{"formula": "Ti2CN", "sg": "I41/amd", "case": "Cl_i center, Cl pushes one C aside and takes its lattice position, HCl/H2 atmosphere at 1 bar of each gas, barring compound formation", "xc": "r²SCAN+rVV10 on rescaled r²SCAN geometries", "remark": "not checked against measurements; the lowest interstitial has a host atom off its site, which may take a high barrier to reach; in the undisturbed crystal it would dissolve less, bind to vacancies much more strongly and perhaps move faster; the small cell strains the interstitial, raising its energy", "log₁₀ c_eq (dissolved Cl atoms per host atom, T = 100 °C)": -106.6, "log₁₀ c_eq (dissolved Cl atoms per host atom, T = 400 °C)": -61.3, "log₁₀ c_eq (dissolved Cl atoms per host atom, T = 800 °C)": -40.2}